Simulation summary

uncovered (110) face of molybdenum, surface Mo atom (bonded to 10 Mo, and to Cl and Si of the adsorbate; 0.1 Å above the adsorbate-free surface's top heavy atom) beside the adsorbed product of the step SiCl4 → SiCl3* + Cl*, at a coverage of 0.89/nm²; r²SCAN ΔSCF on r²SCAN+rVV10 geometries (remark: its lab check passed, but had no case like this; the product may have lower forms); Mo 3d5/2 BE (vs. EF, one-point calibration to experiment) 227.85 eV; Mo 3d5/2 BE shift from the substrate signal -0.05 eV; initial-state contribution to the Mo 3d5/2 core-level shift relative to the substrate peak 0.11 eV; final-state (screening) contribution to the Mo 3d5/2 binding energy shift from the substrate line -0.16 eV